{"formula": "Au2Ni2TeO6", "sg": "C2/m", "xc": "AM05+U", "remark": "not the ground state", "theoretical energy gap [eV]": 0.0}
{"formula": "TaMoNiAl", "sg": "F-43m", "case": "uniaxial strain ε = -0.75% along [001]", "xc": "LDA", "N(E) within ~0.2 eV of EF [states/eV per atom]": 0.523, "⟨vF⟩ [10⁵ m/s]": 2.356}
{"formula": "BSe", "sg": "R-3m", "case": "at 3 GPa", "xc": "HSE06+D3", "theoretical energy gap [eV]": 2.3}
{"formula": "HfTiCoIn", "sg": "P4mm", "case": "-2% uniaxial strain along [110]", "xc": "PBEsol", "lattice parameter a [Å]": 2.931, "lattice constant c [Å]": 7.774, "mass density [g cm⁻³]": 9.948, "mean NN distance [Å]": 2.661, "distance from cobalt to the closest atom in its first coordination shell [Å]": 2.515, "maximum distance from Co to its first-shell neighbors [Å]": 2.931}
{"formula": "Ta3W2Mo3", "sg": "Pmmm", "case": "(001) biaxial strain, ε = +1%", "xc": "MACE-MPA-0 (machine-learned potential)", "strain energy [meV/atom]": 5.479, "mean in-plane stress (negative in compression) [GPa]": 5.173}
{"formula": "CoPt2Pd", "sg": "P4/mmm", "xc": "vdW-DF", "net magnetization [Bohr magnetons per atom]": 0.7}
{"formula": "CoPtBr6", "sg": "C2/m", "case": "no spin", "xc": "LDA", "remark": "doubtful: it includes the strain energy of another functional's geometry", "E − E(FM start) [meV per Co atom]": -383.2}
{"formula": "CuNCO", "sg": "Cmcm", "xc": "evGW0+BSE", "binding energy Eb of the lowest-energy direct exciton [eV]": 0.413, "real part of the complex refractive index at 589 nm with excitonic effects": 2.357}
{"formula": "Fe2TlTe3", "sg": "Cmcm", "case": "parallel (FM) spin order", "xc": "HSE06", "net magnetization [Bohr magnetons per atom]": 1.0}
{"formula": "InGaCuO4", "sg": "R3m", "xc": "MACE-MPA-0 (machine-learned potential)", "ΔEf [eV atom⁻¹]": -1.5}
{"formula": "Zr2WTi2C5", "sg": "R3m", "case": "R3m order with 12% unlike pairs", "xc": "r²SCAN+SOC", "remark": "doubtful: it includes the strain energy of another functional's geometry", "ΔEf [eV atom⁻¹]": -0.8}
{"formula": "PbHgSe2", "sg": "R-3m", "xc": "r2SCAN", "N(E) within ~0.2 eV of EF [states/eV per atom]": 0.139, "total-energy difference E − E_P3m1 [meV/atom]": 51.98}
{"formula": "TaWCo9Cu", "sg": "R3m", "xc": "PBEsol", "C13 [GPa]": 153.3, "C33 [GPa]": 457.2, "C44 [GPa]": 96.50, "maximum atom-resolved spin moment [μ_B]": 1.292, "Hill-averaged Poisson ratio": 0.311, "longitudinal sound velocity vl (polycrystalline) [km/s]": 5.844}
{"formula": "C2Cl4N3P", "sg": "Cmcm", "case": "(001) biaxial strain, ε = +0.5%", "xc": "r²SCAN+D3(BJ)", "remark": "doubtful", "electron band mass [m_0]": 4.52}
{"formula": "SbCl5", "sg": "P21/c", "xc": "rVV10", "remark": "without LO-TO splitting", "highest phonon wavenumber at q = 0 (without LO–TO splitting) [cm^-1]": 349}
{"formula": "Sr2HfO4", "sg": "I4/mmm", "case": "at 15 GPa", "xc": "MACE-MPA-0+D3(BJ) (machine-learned potential)", "bulk modulus B0 [GPa]": 198}
{"formula": "KAlTe2", "sg": "Cccm", "xc": "r2SCAN", "V/N [Å3/atom]": 36}
{"formula": "SrSbAsO6", "sg": "P312", "case": "[1-100], [0001] shear strain component = +4.5%", "xc": "DD-RSH-CAM", "theoretical lowest direct bandgap [eV]": 6.982, "median of the optical transition energies [eV]": 13.93}
{"formula": "InMnGe", "sg": "P4/nmm", "xc": "r2SCAN", "N(E) within ~0.2 eV of EF [states/eV per atom]": 0.390, "spin polarisation of the electronic states near the Fermi level [%]": -30.94, "maximum atom-resolved spin moment [μ_B]": 3.683}
{"formula": "Hf8NiAg3", "sg": "P4/mmm", "xc": "LDA", "N(E) within ~0.4 eV of EF [states/eV per atom]": 0.577}
{"formula": "Co2Ga3", "sg": "P-3m1", "case": "uniaxial strain ε = +1% along [0001]", "xc": "r2SCAN", "N(E) within ~0.2 eV of EF [states/eV per atom]": 0.808, "strain energy [meV/atom]": 1.070, "uniaxial tensile stress (negative in compression) [GPa]": 2.805}
{"formula": "Pb2SnTiO6", "sg": "P4/mmm", "xc": "G0W0+BSE", "median of the optical transition energies [eV]": 6.434}
{"formula": "VW3C2N2", "sg": "P3m1", "xc": "PET-OMat-S (machine-learned potential)", "G_VRH [GPa]": 229.6, "E_VRH [GPa]": 566.3, "C11 [GPa]": 629.2, "C12 [GPa]": 205.1, "C13 [GPa]": 187.6, "C33 [GPa]": 777.3}
{"formula": "Ca2Ir2In", "sg": "Immm", "xc": "LDA", "theoretical energy gap [eV]": 0.0}
{"formula": "Rh4Co5Ni", "sg": "P-6m2", "xc": "PBEsol", "net magnetization [Bohr magnetons per atom]": 1.0}
{"formula": "ordered VS0.8Se1.2", "sg": "P3m1", "case": "uniaxial strain ε = -1.2% along [1-100]", "xc": "HSE06+D3(BJ)", "theoretical energy gap [eV]": 0.0}
{"formula": "HfTi3C2N2", "sg": "Pmmm", "xc": "GFN1-xTB (tight binding)", "G_VRH [GPa]": 122.0, "E_VRH [GPa]": 307.9, "Hill-averaged Poisson ratio": 0.262, "longitudinal sound velocity vl (polycrystalline) [km/s]": 6.993, "polycrystalline transverse sound velocity [km/s]": 3.970, "Debye temperature from elastic constants [K]": 609.2}
{"formula": "chalcopyrite AgAlSe2", "sg": "I-42d", "case": "-0.5% biaxial strain in the (001) plane", "xc": "DD-RSH-CAM", "theoretical energy gap [eV]": 2.7, "experiment": "unstrained AgAlSe2 (chalcopyrite, I-42d): band gap 2.55 eV"}
{"formula": "Ni3Al", "sg": "Cmmm", "xc": "HSE06", "N(E) within ~0.2 eV of EF [states/eV per atom]": 0.431}
{"formula": "VMoS2Se2", "sg": "R3m", "case": "(0001) biaxial strain, ε = -2.4%", "xc": "r²SCAN+D3(BJ)", "V/N [Å3/atom]": 18}
{"formula": "Zr2Mn6B", "sg": "Fm-3m", "case": "120-degree spin ordering", "xc": "WC", "maximum atom-resolved spin moment [μ_B]": 1.183}
{"formula": "Sc6Zn6SnGe2", "sg": "C2/m", "xc": "r2SCAN", "mass density [g cm⁻³]": 5.655, "mean NN distance [Å]": 2.651, "lattice parameter a [Å]": 7.730, "b-axis length [Å]": 13.26, "lattice constant c [Å]": 5.322, "conventional unit cell angle β [degrees]": 94.36}